Calculated properties

Mg3CdO4 (C2/m), (010) surface, 4.6 Å film / PBE / ionization potential: 4.24 eV
NaCl, (110) film, roughly 8 Å in thickness, outermost Na sites occupied by Ag / LAK / ionization potential: 6.93 eV
WMo2S6 (Cm), sheet, 2L / PBEsol (remark: doubtful) / ionization potential: 5.47 eV
WSiC2 (R3m), (11-20) surface, 6.2 Å film / PBE / ionization potential: 4.68 eV
(010) In2GaAl2As5 surface (Cm), 8.3 Å thick film / HSE06@PBE / ionization potential: 5.49 eV
MoSSe (P63mc), sheet, 3L / LDA (remark: doubtful) / ionization potential: 4.13 eV
(010) ordered Sn0.5Ge0.5O2 surface (P21/c), 9.3 Å thick film / HSE03 / ionization potential: 9.19 eV
(10-10) MgS surface (P63mc), 6.9 Å thick film / PBEsol / ionization potential: 6.15 eV
SnSSe (Cm), sheet, 2L / PBE+D3 (remark: doubtful) / ionization potential: 6.26 eV
GaSe, sheet / HSE06 / ionization potential: 6.25 eV
(001) rocksalt MgO surface, 10.4 Å thick film / PBE / ionization potential: 5.16 eV [experimental value: MgO (Fm-3m): ionisation energy 6.7 eV (MIES)]
MgC2 (I4/mmm), (001) surface, 11.3 Å film / HSE06@PBE / ionization potential: 7.65 eV
(10-10) wurtzite MgTe surface, 4.0 Å thick film / LDA / ionization potential: 6.03 eV
(010) LaTaO4 surface (P2/c), 17.0 Å thick film / r²SCAN+rVV10 / ionization potential: 7.05 eV
(110) chalcopyrite CdSnAs2 surface, 8.6 Å thick film / r2SCAN / ionization potential: 5.17 eV
(10-10) wurtzite GaN surface, 5.5 Å thick film / LDA / ionization potential: 6.07 eV [experimental value: GaN (P63mc): ionisation energy 7.5 eV (p-type; sum of electron affinity and band gap)]
(111) c-Si surface, 15.8 Å layer with hydrogen surface passivation / PBEsol / ionization potential: 4.67 eV
(11-20) AlBN2 surface (P3m1), 4.3 Å thick film / vdW-DF-cx / ionization potential: 4.95 eV
W3S5Se, sheet / PBEsol (remark: doubtful) / ionization potential: 5.48 eV
(11-20) ordered Ga0.2Al0.8P surface (R3m), 7.8 Å thick film / PBE+D3(BJ) / ionization potential: 5.77 eV
(110) BN surface (F-43m), 3.8 Å thick film / PBE / ionization potential: 6.23 eV
MgCl2 (Pmma), sheet, 1 layer thick / LDA / ionization potential: 7.85 eV
(001) tetragonal gamma-LiAlO2 surface, 7.8 Å thick film / revPBE+D3(BJ) / ionization potential: 6.21 eV
ordered In0.5Ga0.5Se (P3m1), sheet, 3L / LDA (remark: doubtful) / ionization potential: 5.44 eV